Computed values

PBEsol+D3(BJ) run on tetragonal Au5FCl4 (I4/mmm, No. 139) finished: calculated bandgap energy = 0.89 eV
vdW-DF-cx run on monoclinic SrGaTaO5 (C2/c, No. 15) finished: electron band mass = 0.61 m_0
HSEsol run on Cr6InP (Pm-3) finished: calculated bandgap energy = 0.00 eV
MACE-MPA-0 (machine-learned potential) run on tetragonal YRh2Al2 (I4/mmm, No. 139), constrained to the YCo2Al2 lattice finished: c44 = 37.12 GPa, VRH Poisson's ratio = 0.421, speed of sound (longitudinal, polycrystalline) = 5.900 km s⁻¹, polycrystalline shear wave velocity = 2.184 km s⁻¹, elastic-constant Debye temperature TD = 292.3 K